Crystal  Space group  Theory  ⟨V_Bader⟩(Bi) [Å³]  ⟨V_Bader⟩(Cd) [Å³]  ⟨V_Bader⟩(Se) [Å³]  ⟨V_Bader⟩(I) [Å³]
BiCdSe2I  C2/m  r2SCAN+rVV10  25.4  18.2  30.4  41.2